Simulation summary

According to DFT-r2SCAN, the (110) facet of cubic PdAsSe (space group #198) (12.9 Å thick layer) has a surface energy of 0.75 J/m².
According to DFT (LDA), the (11-20) facet of rhombohedral Si2CGe (space group #160) (3.4 Å thick layer) has a surface energy of 0.77 J/m².
At the PET-OMat-S (machine-learned potential) level, the (11-20) surface of AuAg (space group R-3m) (8.8 Å film) shows a surface energy of 0.84 J/m².
According to DFT (LDA), the (100) facet of tetragonal MoCaS2Cl (space group #119) (5.7 Å thick layer) has a surface energy of 0.70 J/m².
According to PET-OMat-S (machine-learned potential), the (010) facet of orthorhombic Al6Co (space group #71) (3.8 Å thick layer) has a surface energy of 1.00 J/m².
According to BLYP, the (110) facet of tetragonal Cu2AuTi (space group #123) (4.5 Å thick layer) (remark: doubtful: it includes the strain energy of another functional's geometry) has a surface energy of 0.99 J/m².
According to DFT-PBE, the (101) facet of phi-In2Ag (6.7 Å thick layer) has a surface energy of 0.46 J/m².
According to LDA (VWN), the (110) surface of B2 ScRu (space group Pm-3m) (9.0 Å film) (remark: doubtful: it includes the strain energy of another functional's geometry) has a surface energy of 2.20 J/m².
According to SevenNet-l3i5 (machine-learned potential), the (110) facet of tetragonal FeCrV2 (space group #123) (8.1 Å thick layer) has a surface energy of 2.62 J/m².
At the DFT-PBEsol level, the (100) facet of tetragonal ordered Si1.5Ge0.5C (space group #119) (9.8 Å thick layer) shows a surface energy of 1.17 J/m².
According to DFT-PBE, the (11-20) facet of rhombohedral ordered Mg0.5Cd0.5Te (space group #160) (9.3 Å thick layer) has a surface energy of 0.25 J/m².
At the DFT (LDA) level, the (001) facet of orthorhombic MoW2Si6 (space group #21) (19.8 Å thick layer) (remark: doubtful: it includes the strain energy of another functional's geometry) shows a surface energy of 2.33 J/m².
According to LDA (VWN), the (001) surface of AuZr2 (space group I4/mmm) (11.4 Å film) (remark: doubtful: it includes the strain energy of another functional's geometry) has a surface energy of 2.49 J/m².
According to PBE+D3(BJ), the (110) facet of zincblende zinc(II) sulfide (3.8 Å thick layer) (remark: doubtful: it includes the strain energy of another functional's geometry) has a surface energy of 0.68 J/m².
According to DFT-PBEsol, the (11-20) facet of rhombohedral Bi2Ni2TiMg (space group #160) (6.4 Å thick layer) has a surface energy of 1.21 J/m².
According to DFT-PBE, the (001) facet of FeSi-type ruthenium monosilicide (space group #198) (11.7 Å thick layer) (remark: doubtful: it includes the strain energy of another functional's geometry) has a surface energy of 2.05 J/m².
According to PBE+D3, the (001) facet of orthorhombic BiSn (space group #64) (13.0 Å thick layer) (remark: doubtful: it includes the strain energy of another functional's geometry) has a surface energy of 0.57 J/m².
At the DFT-PBEsol level, the (10-10) facet of rhombohedral ordered Hf0.5Zr0.5C (space group #166) (3.8 Å thick layer) shows a surface energy of 3.04 J/m².
At the DFT-PBEsol level, the (010) facet of orthorhombic NbTaAsP (space group #44) (8.5 Å thick layer) shows a surface energy of 2.82 J/m².
At the optB86b-vdW level, the (001) facet of tetragonal PbF2 (lead difluoride) (space group #92) (12.1 Å thick layer) (remark: doubtful: it includes the strain energy of another functional's geometry) shows a surface energy of 0.46 J/m².
At the DFT-PBEsol level, the (010) facet of monoclinic Ge2SiN4 (space group #11) (7.6 Å thick layer) (remark: doubtful: it includes the strain energy of another functional's geometry) shows a surface energy of 2.32 J/m².
According to PBE+rVV10L, the (001) facet of B1 scandium mononitride (8.9 Å thick layer) (remark: doubtful: it includes the strain energy of another functional's geometry) has a surface energy of 1.41 J/m².
According to PBE+D3(BJ), the (10-10) surface of wurtzite MgSe (space group P63mc) (18.3 Å film) (remark: doubtful: it includes the strain energy of another functional's geometry) has a surface energy of 0.60 J/m².
According to WC, the (10-10) facet of hexagonal HfN (hafnium mononitride) (space group #194) (5.4 Å thick layer) (remark: doubtful: it includes the strain energy of another functional's geometry) has a surface energy of 2.26 J/m².